At the PET-MAD-S 1.6 (machine-learned potential) level, Sr5PbSe6 (P-31m) shows an elastic modulus C44 of 29.03 GPa, a ν_VRH of 0.267, an aggregate compressional wave velocity V_P of 3.935 km/s, an aggregate shear-wave velocity V_S of 2.218 km/s and a θ_D^el of 233.9 K.
According to r2SCAN+rVV10, H8N2S2Si4 (C2/c) (under biaxial strain of -2% in the (100) plane) has a directionally averaged hole effective mass (harmonic mean) of 3.976 m_e, a strain-induced change in total energy of 0.623 meV atom⁻¹ and an average of the two in-plane principal stresses (tension taken as positive) of -0.374 GPa.